the reaction Zr(N(CH3)2)2(Cp)* → Zr(N(CH3)2)(Cp)* + N(CH3)2* on Si-terminated ZrSi2(021) (axes c < a < b) was studied in optB88-vdW//rev-vdW-DF2 (remark: the same calculation in rev-vdW-DF2 missed its lab check; the barrier may be far too high, as the path may not begin at the reactant's lowest pose), where its reaction barrier measured from the adsorbed reactant equals 0.32 eV.

Within transition-state theory on PBEsol, a single Mo adatom at a B step (with a triangular microfacet) of Rh(111) (remark: the same calculation in r2SCAN+rVV10 missed its lab check on barriers; the adatom is metastable, as it's lower once it enters or rearranges the surface) is found to have a jump rate per path parallel to the step at its foot, 25 °C of 680 s⁻¹, a jump rate per path parallel to the step at its foot, 100 °C of 52000 s⁻¹, a jump rate per path parallel to the step at its foot, 250 °C of 7.3e+06 s⁻¹ and a jump rate per path parallel to the step at its foot, 400 °C of 1.1e+08 s⁻¹.

Within r2SCAN+rVV10, a surface W atom (bonded to 10 W, and to Si and Cl of the adsorbate; 0.1 Å above the adsorbate-free surface's top heavy atom; one of 2 alike) beside reacted SiCl4 (split into ClSi (on W) and 3 × Cl (on W)) on bare W(110) (coverage 0.88 per nm²) (remark: other products may be lower) is found to have a shortest W–W bond of 2.68 Å, a length of the longest tungsten–tungsten bond of 3.33 Å, a W–Si(ads) bond length of 2.42 Å and a W–Cl(ads) bond length of 2.62 Å.

Within optB88-vdW//rev-vdW-DF2, the reaction MoOCl3(g) + Al(CH3)3(g) → Mo(s) + AlCl3(g) + CO(g) + 1/2 H2(g) + 2 CH4(g) (remark: this method missed its lab check, putting depositions too far uphill) is found to have an electronic energy of reaction of -1.72 eV, a reaction free energy at 200 °C with each gas at 1 bar of -2.94 eV, a reaction free energy at 300 °C with each gas at 1 bar of -3.17 eV and a reaction free energy at 400 °C with each gas at 1 bar of -3.40 eV.

an interstitial O₂ molecule in a-InGaZnO of composition In:Ga:Zn = 4:1:1 (at a site beside a void where it rests at charge 0 as a triplet O2 molecule, with O bonded to no metal, and O bonded to no metal, Fermi level at the conduction band minimum, against O2 gas) was studied in DD-PBE0 (remark: a learned potential made the glass; not checked against measurements, and a related check on crystals missed; without dispersion; one site in one model), where its energy of formation for charge state 0 equals 1.25 eV, its energy of formation for charge state -1 equals 0.15 eV and its energy of formation for charge state -2 equals -0.96 eV.

Bis(cyclopentadienyl)dimethylhafnium adsorbed on a full inhibitor layer of pyridine (bound by pyridine → pyridine*; 2.5 per nm²) on clean ruthenium (0001) surface (1.57 nm² cell) was studied in transition-state theory on r2SCAN+rVV10 (remark: not checked against measurements; with estimated vibrations), where its activation energy for molecular desorption from the Arrhenius equation at 250 °C equals 0.70 eV, its log10 of the pre-exponential factor for molecular desorption in s⁻¹ at 250 °C equals 17.8, its 150 °C rate constant for desorption as the intact molecule, as log10(k/s⁻¹) equals 9.4, its 250 °C rate constant for desorption as the intact molecule, as log10(k/s⁻¹) equals 11.0 and its 350 °C rate constant for desorption as the intact molecule, as log10(k/s⁻¹) equals 12.1.

Within rev-vdW-DF2//r2SCAN+rVV10, the etch step (*N)2SiF2 + HCOOH(g) → (*N)SiF2(OCHO) + *NH (HCOOH breaking the Si-N back bond; once the site has reacted with 1 HF; the site also has a dative bond to *NH2) on β-Si₃N₄(0001) surface with 6.0 NH₂ groups and 6.0 NH groups per nm² (1.50 nm² cell) (remark: not checked against measurements; other bonds change too) is found to have a ΔE_rxn from isolated reactants to product of -0.64 eV and a reaction energy from separated reactants to product at the most favorable site found of -0.97 eV.

Within rev-vdW-DF2, CH2CCH2 adsorbed on Si-terminated tetragonal WSi2(112) (remark: this method missed its lab check on binding energies) is found to have a harmonic Gibbs free energy of adsorption at 10 Pa and 200 °C of -0.65 eV, a harmonic Gibbs free energy of adsorption at 10 Pa and 300 °C of -0.37 eV and a harmonic Gibbs free energy of adsorption at 10 Pa and 400 °C of -0.09 eV.

Within harmonic transition-state theory on optB88-vdW//rev-vdW-DF2, the reaction CoI* → Co* + I* on Si-terminated CoSi2(111) (remark: the same calculation in rev-vdW-DF2 missed its lab check on barriers) is found to have a log10(kf/s⁻¹) at 200 °C of 8.5, a log10(kf/s⁻¹) at 300 °C of 9.2, a log10(kf/s⁻¹) at 400 °C of 9.6 and a log10 of the reverse reaction rate per site in s⁻¹ at unit coverages and 300 °C of 9.1.

Within ωB97M-V//ωB97X-D3(BJ), the gas-phase dissociation GeEtCl3⁺ → GeCl3⁺ + C2H5 (remark: not checked against measurements) is found to have a reaction energy for dissociation at 0 K of 1.59 eV.

Within r²SCAN, a hafnium vacancy complexed with an oxygen vacancy (VHf–VO) in ordered Hf₀.₅Zr₀.₅O₂ [Pc] (an ordered alloy, in its lowest form at each charge) (remark: the supercell may bias an open shell's anisotropy; not checked against measurements) is found to have a P_min (q = -3, EF at VBM), lowest principal value of the elastic dipole tensor Pij (P > 0 for expansion) of 1.8 eV, an elastic dipole tensor, middle principal component, q = -3, EF at VBM, positive if the defect expands the lattice of 12.4 eV and a largest principal elastic dipole component, q = -3, Fermi level referenced to and set at the VBM (positive sign for lattice dilation) of 14.9 eV.

Within RPBE//rev-vdW-DF2, splitting of an adsorbed CN species into atomic C and atomic N, both adsorbed on Cu(111) (remark: the surface itself rearranges) is found to have a reaction barrier measured from the adsorbed reactant of 4.34 eV.

the gas-phase ion-pair formation e⁻ + Mo(allyl)2 → Mo(allyl)⁺ + allyl⁻ + e⁻ was studied in PBE0-D3(BJ)//ωB97X-D3(BJ) (remark: not checked against measurements; a ground state's spin is unsure), where its thermochemical threshold at 0 K equals 8.74 eV.

The band of the Si-H stretch of SiH bonded to three Si (2 modes per cell) at the reacting site before the step SiH2Cl2(g) → SiHCl2* + H* (at two bonded surface atoms (bare Si and bare Si)) on otherwise hydrogen-terminated Si(110) surface (1.3 nm² cell) was studied in r2SCAN+rVV10, where its mean harmonic wavenumber weighted by IR intensity equals 2138 cm^-1, its Morse estimate of the anharmonic vibrational wave number equals 2058 cm^-1 and its harmonic wavenumber ν̃ of the deuterated analogue (D instead of H) equals 1537 cm^-1.

the zinc–rhenium neutral-atom pair in isolation (lowest electronic state found, head-on collision, by centre-of-mass energy) was studied in scalar-relativistic CCSD(T) (remark: not checked against measurements; lacks spin-orbit coupling, which matters here), where its minimum internuclear distance at a collision energy of 1 eV equals 2.277 Å, its minimum internuclear distance at a collision energy of 3 eV equals 1.991 Å, its minimum internuclear distance at a collision energy of 10 eV equals 1.672 Å and its minimum internuclear distance at a collision energy of 100 eV equals 1.111 Å.

Within rev-vdW-DF2, the (101) facet of NiSi [Pnma] (outer planes as cut: Si/Ni/Ni/Ni2 at depths of 0.0/0.1/0.2/1.6 Å, axes: 5.2 × 3.4 × 5.6 Å) (remark: not checked against measurements) is found to have a vacuum work function of 4.77 eV. In experiments on NiSi (Pnma), the work function is 4.82 eV.

a MoS₂-WS₂-MoS₂ sandwich structure with AbA-CaC-AbA stacking order (sites lettered from the bottom, anions in capitals, strained to a common lattice) was studied in HSE06 on r2SCAN+rVV10 geometries (remark: not checked against measurements), where its calculated VBM–CBM gap equals 1.50 eV.

Within GGA-PBEsol, the band of the antisymmetric N-H stretch of NH2 bonded to Hf and N (one mode per cell) at the reacting site after the step O-HfCl3* + N2H4 → O-HfCl2(NHNH2)* + HCl (earlier: HfCl4 binds at O-H and loses Cl as HCl) on low-cristobalite SiO₂(101) (single-silanol coverage: 4.9 nm⁻²) (1.6 nm² cell) (remark: the product may have lower forms) is found to have a mean length of the bonds involved in the stretch of 1.026 Å.

Within ωB97M(2) with measured sublimation enthalpies and rev-vdW-DF2's formation energy of the solid, the reaction Co(EtCp)2(g) + Al(CH3)3(g) → CoAl(s) + 31/14 cyclo[C(CHCH3)CHCHCHCH](g) + 23/14 H2(g) + 3/2 CH4(g) (remark: the same calculation in ωB97M-V missed its lab check) is found to have a change in enthalpy on reaction, ΔH, at 298 K of 2.06 eV.

Li₂CuSn [F-43m] (r2SCAN structure) was studied in GGA-PBEsol, where its G/A (ballistic) across (001) equals 0.670 ×10¹⁵ S/m², its G/A (ballistic) across (110) equals 0.669 ×10¹⁵ S/m² and its G/A (ballistic) across (111) equals 0.685 ×10¹⁵ S/m².

a free-standing (110) film of 8 cation layers cut from polar orthorhombic (Pca21) HfO2 (polar axis c, at +3% biaxial strain, bare) was studied in r2SCAN+rVV10 (remark: not checked against measurements), where its bond length averaged over cation layer 1 as counted from each of the two surfaces equals 2.066 Å, its bond length averaged over cation layer 2 as counted from each of the two surfaces equals 2.143 Å, its bond length averaged over cation layer 3 as counted from each of the two surfaces equals 2.142 Å and its bond length averaged over cation layer 4 as counted from each of the two surfaces equals 2.149 Å.

the gas-phase reaction PH2(OiPr) → PH2 + OiPr was studied in PBE0-D3(BJ), where its r(P-O), leaving ligand, reactant geometry equals 1.631 Å, its total Wiberg-Mayer bond order to the leaving ligand equals 0.87, its relaxed force constant of the cleaved bond, before cleavage equals 443 N/m, its Bader charge of the leaving ligand in the reactant equals -0.76 e and its electronic bond dissociation energy without fragment relaxation equals 342 kJ mol⁻¹.

Within one-shot HSE06 on r2SCAN+rVV10 orbitals and geometries, an isolated slab of 6 cation layers cleaved from bulk rutile SnO₂ (P42/mnm) along the (101) plane (with 1 NH3 taken up on each face per 27 Å² cell) (remark: not checked against measurements) is found to have a γ_surf (mean of both faces, relative to the crystal and free NH3 at 0 K) of 0.71 J/m2, an excess energy over bulk rutile (space group P42/mnm) and isolated NH₃ at 0 K of 201.2 meV per cation and an adsorption energy per NH₃ relative to the bare film (negative if favorable) of -1.576 eV.

Within PBEsol ΔSCF on HSE06 geometries, a Hf atom (bonded to 7 O at 2.03 to 2.23 Å; 6.4 Å into the orthorhombic Hf0.5Zr0.5O2 from the interface) in a stack of orthorhombic Hf₀.₅Zr₀.₅O₂(100)/amorphous SiO₂ stack (remark: atoms' shifts narrowly missed their lab check; one small model of the interface; the alloy is an ordered stand-in; the frozen core made Hf's shifts 21% too large in test molecules) is found to have a Hf 4f binding energy shift with respect to the average peak position within the orthorhombic Hf₀.₅Zr₀.₅O₂ of 0.04 eV, an initial-state part of the Hf 4f shift (relative to the mean line inside the orthorhombic Hf0.5Zr0.5O2) of 0.05 eV and a final-state (screening) part of the Hf 4f shift (relative to the mean line inside the orthorhombic Hf0.5Zr0.5O2) of -0.01 eV.